Formula & Functional & Computed bandgap [eV] \\
\hline
antifluorite dipotassium monoxide & HSE06 hybrid DFT & 3.1 \\